{"formula": "NV⁻ center in diamond with 0.7% ¹³C under (−1, −1, 0)% strain", "xc": "PBE (216 sites) and PyCCE", "nuclear memories per centre": 0.244, "Ramsey time T2* [µs]": 2.68}
{"formula": "NV⁻ in 3C-SiC with cap Ge, 1.3% ¹³C and 3.9% ²⁹Si", "xc": "PBE (216 sites) and PyCCE", "nuclear memories per centre": 0.614, "Ramsey time T2* [µs]": 0.647, "Hahn-echo time T2 [ms]": 1.50}